Simulation summary

We ran MACE-MPA-0 (machine-learned potential) on SrMgZn₃O₅ (Cm, no. 8) (remark: doubtful: the cell and its end members may not have kept one structure) and found that its excess enthalpy over a mechanical mixture of C2/m SrMg₄O₅ and C2/m SrZn₄O₅ is -14.77 meV atom⁻¹.
When SrMg₂Zn₂O₅ (C2/m, no. 12) is calculated with LDA (remark: doubtful: it includes the strain energy of another functional's geometry), the excess enthalpy over a mechanical mixture of C2/m SrMg₄O₅ and C2/m SrZn₄O₅ is -26.78 meV atom⁻¹.